When SiHI2 adsorbed on Si-terminated PtSi(011) (axes b < a < c) precovered with 6.3 Cl per nm² (1.58 nm² cell) is calculated with rev-vdW-DF2, the shortest interfacial Si–Pt bond, adsorbate Si to surface Pt is 2.42 Å, the max. I-Si bond length (adsorbate) is 2.49 Å and the intra-adsorbate Si–H bond length is 1.48 Å.